DFT results

We ran r2SCAN, with the LDA for the positron on Co2Ge (Pnma) and found that its positron lifetime in the perfect crystal is 97.9 ps.